First-principles data

- amorphous InGaZnO4 cooled from the melt at 3 K/ps, O atom (of a hydroxyl; neighbours Zn at 1.88 Å (which has 4 O), In at 2.20 Å (6 O); H at 0.997 Å; 1.0 Å from the defect) at an O vacancy holding two H (charge +2; as one H on metal and a hydroxyl; the missing O was bonded to 1 In, 1 Ga and 2 Zn; nearest metals Ga at 1.9 Å, Zn at 2.1 Å, Zn at 2.5 Å, In at 2.6 Å and Ga at 3.5 Å): HSE06 on r2SCAN geometries (remark: such values missed their lab check; a learned potential made the glass; includes a lasting rearrangement of the glass) quadrupole coupling C_Q of ¹⁷O -4.24 MHz, field-gradient asymmetry η 0.62